Simulation summary

formula & symmetry & case & method & remark & work function φ [eV] \\
\hline
(11-20) trigonal ZrNiAuAl surface & P-3m1 & film 10.6 angstroms in thickness & r2SCAN & - & 4.43 \\
(100) tetragonal SrPtAl$_{2}$Si surface & I4mm & film 8.4 angstroms in thickness & SCAN+rVV10 & - & 3.91 \\
(001) tetragonal ZrTiGe surface & I4/mmm & film 22.3 angstroms in thickness & BEEF-vdW & - & 3.43 \\
SrPd$_{4}$Si$_{4}$ & - & (100)-oriented film, ca. 8 Å thick, in the ordered crystal's own setting & HSE12s+SOC & - & 4.19 \\
(100) tetragonal ordered Ta$_{0.125}$Nb$_{0.875}$ surface & I4/mmm & film 11.6 angstroms in thickness & r2SCAN & - & 4.62 \\
(100) orthorhombic Ag$_{5}$Cu$_{4}$ surface & Fmm2 & film 7.8 angstroms in thickness & HSE12 & doubtful & 4.05 \\
monoclinic MoSn$_{4}$S$_{10}$ & C2/m & 2D form, 1-layer & r2SCAN & doubtful: the cells may differ in a second way, such as a distortion that only some of them made, so their differences needn't come from the stated change & 6.37 \\
(101) tetragonal Sr$_{2}$Pd surface & I4/mcm & film 10.1 angstroms in thickness & HSE06 & - & 2.59 \\
(110) orthorhombic LaIr$_{2}$Al$_{3}$ surface & Cmcm & film 12.3 angstroms in thickness & N12 & - & 2.98 \\
TaIr & Pmma & (001) surface, 4.8 Å film & HSE06 & - & 4.61 \\
(010) monoclinic YHf$_{5}$N$_{6}$ surface & C2/m & film 9.6 angstroms in thickness & HSE06 & - & 3.19 \\
Sr3MgIn & Cmcm & (010) surface, 11.0 Å film & PBEsol & - & 2.56 \\